The etch step (*O)2(*S)SiF + HF(g) + HF(g) → (*O)2SiF2 + *SH + HF(g) (HF breaking the Si-S back bond, with a second HF as the proton's relay; S in place of one of the site's O neighbours) on α-cristobalite SiO2(101) at a single-silanol coverage of 4.9 groups/nm² (periodic slab with a lateral area of 1.63 nm²) was studied in r2SCAN+rVV10 (remark: charges from the smooth valence density), where its net atomic charge of the reacting Si in the TS from Bader analysis equals 3.16 e and its net atomic charge of the reacting S in the TS from Bader analysis equals -1.15 e.
Within r2SCAN+rVV10, the reaction [C2H3O2]* + MoCl5 → Cl* + [C2H3O2]MoCl4 at a full inhibitor layer of acetic acid (bound by AcOH + NH2* → C2H3O2* + NH3; 4.3 per nm²), less one molecule per cell, on a-Si3N4 surface bearing 4.3 NH2 groups and 4.3 NH groups per nm² (lateral cell area: 1.16 nm²) (remark: one patch of a glass that a learned potential made; the slab has a lower form) is found to have a partial charge of the reacting Si atom at the transition state from Bader analysis of 3.01 e, a partial charge of the reacting O atom at the transition state from Bader analysis of -1.20 e, a partial charge of the reacting Mo atom at the transition state from Bader analysis of 2.19 e and a partial charge of the reacting Cl atom at the transition state from Bader analysis of -0.51 e.
Within r2SCAN+rVV10, the reaction SiH3(NSi2H6) → SiH2(NSi2H6)* + H* on pristine W(110) (lateral cell area: 1.13 nm²) is found to have a partial charge of the reacting Si atom at the transition state from Bader analysis of 1.93 e and a partial charge of the reacting H atom at the transition state from Bader analysis of -0.42 e.